At the GGA-PBEsol level, C on S's site next to Cl on S's site in 2H-MoS2 [P63/mmc] (2H polytype, at the measured lattice, charge -1, C3v symmetry) shows a ⟨d(C–Mo)⟩ over 3 Mo neighbors of the defect C of 1.996 Å.